Simulation summary

Re [P63/mmc], diffusion of interstitial O by PBEsol on rescaled r2SCAN geometries (remark: the same calculation in r2SCAN missed its lab check on diffusivities; reaching this path from the most stable site may cost more) => migration energy E_m along [001] excluding zero-point energy 1.09 eV, E_m along [001] (incl. r2SCAN ZPE) 1.05 eV
TaN [P-62m], diffusion of interstitial I, in its equilibrium configuration I kicks out a host N atom and occupies its site by RPBE on rescaled r2SCAN geometries (remark: not checked against measurements; the small cell strains the interstitial, raising its energy; the small cell strains the saddle, raising its energy; a lower path may have been missed) => migration energy E_m along [001] excluding zero-point energy 3.69 eV, E_m along [001] (incl. r2SCAN ZPE) 3.68 eV
Ti5Si3 [P63/mcm], diffusion of interstitial Br by RPBE on rescaled r2SCAN geometries (remark: not checked against measurements) => migration energy E_m along [001] excluding zero-point energy 2.52 eV, E_m along [001] (incl. r2SCAN ZPE) 2.51 eV
Mo2C [Pbcn], diffusion of interstitial S, in its equilibrium configuration S kicks out a host C atom and occupies its site by r2SCAN+rVV10 on rescaled r2SCAN geometries (remark: not checked against measurements; the lowest interstitial has a host atom off its site, which may take a high barrier to reach; in the undisturbed crystal it would dissolve less, bind to vacancies more strongly and perhaps move faster; reaching this path from the most stable site may cost more) => migration energy E_m along [001] excluding zero-point energy 1.18 eV, E_m along [001] (incl. r2SCAN ZPE) 1.16 eV